Computed values

With r2SCAN, we obtain for ReK$_{2}$Cl$_{4}$F$_{2}$ (I4/mmm, No. 139) a largest atom-resolved magnetic moment of 1.36 μ_B, a magnetic polarization J of 0.00 T and an E(lowest non-FM order) − E(FM) of -9 meV per magnetic atom.

Calculations on TcCl$_{4}$ (P2/c, No. 13) with r²SCAN+rVV10 yield a largest atom-resolved magnetic moment of 1.86 μ_B, a magnetic polarization J of 0.00 T and an E(lowest non-FM order) − E(FM) of -14.2 meV per magnetic atom.

With r²SCAN+U, we obtain for Cr$_{3}$RbO$_{8}$ (P$\bar{3}$, No. 147) (remark: the magnetic order is undecided) a largest atom-resolved magnetic moment of 2.32 μ_B, a magnetic polarization J of 0.19 T and an E(lowest non-FM order) − E(FM) of 0.0 meV per magnetic atom.

With PBE, we obtain for In$_{3}$Ni$_{6}$Ce (P6/mmm, No. 191) a largest atom-resolved magnetic moment of 0.30 μ_B, a magnetic polarization J of 0.02 T, a Fermi-level spin polarization magnitude of 26 % and an E(lowest non-FM order) − E(FM) of 0.0 meV per magnetic atom.